Calculated properties

With PBEsol+DMFT, we obtain for P substituting for O in MoOCl4 (I4) (1 in 4) a largest local d moment surviving at long times in the paramagnet of 0.455 Bohr magnetons and a largest equal-time local magnetic moment of any d shell of 1.730 Bohr magnetons. With SevenNet-l3i5 (machine-learned potential), we obtain for SrLa2S2F4(100) (I4/mmm) (6.0 Å thick layer) an E_surf of 0.83 J m⁻². With r2SCAN, we obtain for an antimony-for-tin substitution (next to 2 Bi, 6 Sc and 4 Sn) in Sc2Sn3Bi (I41/amd) (1 out of 12) a density of states within about 0.4 eV of the Fermi energy of 0.428 states/eV per atom. Calculations on a mercury-for-silver substitution in La2AgP2O (C2/m) (1 out of 6) with HSE06 yield a calculated largest energy gap near the Fermi level of 0.463 eV and a calculated ε(lowest unoccupied) − ε(highest occupied) of 0.000 eV. Calculations on an iridium-for-palladium substitution in Cs2PdSb2 (C2/c) (1 out of 6) with PBEsol yield a calculated largest energy gap near the Fermi level of 0.210 eV and a calculated ε(lowest unoccupied) − ε(highest occupied) of 0.210 eV. Calculations on Ru2Ni(001) (Cmcm) (4.2 Å thick layer) with HSE06 yield an E_vac − EF of 5.13 eV. Calculations on ZrCr6P4 (P-6m2) with r2SCAN yield a density of states within about 0.4 eV of the Fermi energy of 0.995 states/eV per atom. Calculations on a neutral molybdenum-on-nickel antisite defect (next to 2 Mo and 10 Ni) in MoNi8 (I4/mmm) (27-atom supercell, Mo-rich conditions) with HSE06 (remark: doubtful: it includes the strain energy of another functional's geometry) yield an energy of formation of 0.53 eV.